First-principles data

compound	system	theory	remark	stable charge across the gap of amorphous In3GaZn2O8 [e]
yttrium on the aluminum site near the interface of a-Al2O3 on a-In3GaZn2O8	0.5 Å into the amorphous In3GaZn2O8 from interface 1, at a site bonded to 5 O	TASK	one site in one model; shallow levels aren't counted	0.00
germanium on the indium site near the interface of a-HfO2 on a-In3GaZn2O8	3.3 Å into the amorphous In3GaZn2O8 from interface 1	HISS	one site in one model; shallow levels aren't counted	1